{"formula": "Ga6Ni2Co(10-10) slab", "sg": "No. 164", "case": "13.8 Å film", "xc": "GAM", "vacuum work function [eV]": 4.2}
{"formula": "InNiPdY", "sg": "No. 216", "xc": "PBEsol", "formation energy from the elements [eV/atom]": -0.6}
{"formula": "Rh3Ir3Sc2B4", "sg": "No. 10", "case": "Pd substituting for Rh (PdRh) (site 1 of 3), 1 in 6", "xc": "BLYP", "electronic DOS in a window of about ±0.4 eV centered on the Fermi energy [states/eV per atom]": 0.417}
{"formula": "GaZnCa6", "sg": "No. 139", "xc": "MACE-MPA-0 (machine-learned potential)", "bulk modulus B0 [GPa]": 22}
{"formula": "Zn3PdBa4", "sg": "No. 25", "case": "neutral Pd vacancy defect (VPd), 32-atom cell, from the pure elements", "xc": "HSE06", "remark": "doubtful: it includes the strain energy of another functional's geometry", "formation energy [eV]": 1.8}
{"formula": "AlWO4", "sg": "No. 12", "case": "Sc substituting for W (ScW), 1 in 6", "xc": "PBEsol", "total spin moment per cell [Bohr magnetons]": 1, "maximum atom-resolved spin moment [Bohr magnetons]": 0.241}
{"formula": "enargite (Cu3AsS4)", "xc": "PBEsol", "electronic DOS in a window of about ±0.4 eV centered on the Fermi energy [states/eV per atom]": 0.211}
{"formula": "Rb2TeBr4I2", "sg": "I4/m", "case": "(101) surface, 12.7 Å film", "xc": "HSE06", "surface energy γ [J m-2]": 0.0}